reaction TiF4* → TiF3* + F* on Al-terminated γ-TiAl(110) precovered with 8.8 CH3 per nm², 1.37 nm² cell by RPBE//rev-vdW-DF2 (remark: the surface itself rearranges; the layer rearranges into a higher form than its reference, and a lower one may exist; the layer has a lower arrangement that the search missed; the barrier may be too high, as the path starts above the reactants' lowest state; the search may have missed a lower arrangement of the layer; may include a further rebuilding of the surface; the layer is metastable; the reactant is unbound in this method, so this means little) -> activation barrier from the adsorbed reactant 1.54 eV
gas-phase ligand-exchange reaction SiF4 + SiH2I2 → SiF3I + SiH2FI by transition-state theory with Eckart tunneling on PBE0-D3(BJ)//ωB97X-D3(BJ) (remark: not checked against measurements) -> log10 of the rate constant in cm³ molecule⁻¹ s⁻¹ (100 °C, high-pressure limit) -36.8, log10 of the rate constant in cm³ molecule⁻¹ s⁻¹ (200 °C, high-pressure limit) -32.0, log10 of the rate constant in cm³ molecule⁻¹ s⁻¹ (300 °C, high-pressure limit) -28.9, log10 of the rate constant in cm³ molecule⁻¹ s⁻¹ (400 °C, high-pressure limit) -26.7